DFT results

Formula; Case; Functional; Remark; Result
Zn on Ti's site in amorphous TiB2; mean over sites; RPBE on r2SCAN geometries; "not checked against measurements; a learned potential made the glass; some hops differ from the host atom's; sites were chosen for an easy hop of the host's atom"; "vacancy binding energy, E_b, with a neighbouring Ti vacancy (positive if attractive) 0.11 eV; difference in vacancy-mediated diffusion activation energy from Ti self-diffusion, taken as barrier difference less vacancy binding energy -1.24 eV"
Pt substituted at the Ti position in non-crystalline TiN; averaged over sites; r2SCAN meta-GGA; "not checked against measurements; a learned potential made the glass; only 1 site gave a value; sites were chosen for an easy hop of the host's atom"; vacancy binding energy, E_b, with a neighbouring Ti vacancy (positive if attractive) 0.02 eV
Nb substituted at the Ti position in non-crystalline Ti47N33O20; averaged over sites; RPBE on r2SCAN geometries; "not checked against measurements; a learned potential made the glass; sites were chosen for an easy hop of the host's atom"; "vacancy binding energy, E_b, with a neighbouring Ti vacancy (positive if attractive) -0.05 eV; ΔE‡ for the hop into a neighboring Ti vacancy 1.17 eV; difference in vacancy-mediated diffusion activation energy from Ti self-diffusion, taken as barrier difference less vacancy binding energy 0.28 eV"
Re substituted at the Ti position in non-crystalline Ti42Si8N50; averaged over sites; RPBE on r2SCAN geometries; "not checked against measurements; a learned potential made the glass; sites were chosen for an easy hop of the host's atom"; vacancy binding energy, E_b, with a neighbouring Ti vacancy (positive if attractive) 0.38 eV